* Zr5Ni4Al (space group P4/m), r2SCAN structure: PBEsol + Boltzmann transport with a constant mean free path (remark: the same calculation in r2SCAN missed its lab check) nH(295 K) from the magnitude of the mean Hall coefficient 1.73 ×10²² cm⁻³, ratio of Hall mobility to mean free path (in nm) at 295 K 1.86 cm2/V·s
* Ga2O3 bulk phase (space group C2/m), etch reaction 1/2 Ga2O3(s) + 3 HCl(g) + pyridine(g) → GaCl3(py)(g) + 1.5 H2O(g) (py = pyridine): r2SCAN+rVV10 total reaction energy per atom removed -1.53 eV
* the gas-phase dissociation TeMe(SMe) → Te(SMe) + CH3: B2GP-PLYP-D3(BJ)//ωB97X-D3(BJ) (remark: not checked against measurements) dissociation energy at 0 K 2.07 eV
* reaction of adsorbed RuF5 with adsorbed AlH3 to form adsorbed AlH3F and RuF4 on Ru(0001): harmonic transition-state theory on RPBE//rev-vdW-DF2 log10 of the forward reaction rate per site in s⁻¹ at unit coverages and 200 °C 9.5, log10 of the forward reaction rate per site in s⁻¹ at unit coverages and 300 °C 10.1, log10 of the forward reaction rate per site in s⁻¹ at unit coverages and 400 °C 10.5, base-10 logarithm of the per-site reverse rate constant in s⁻¹ at 300 °C and unit coverages -10.1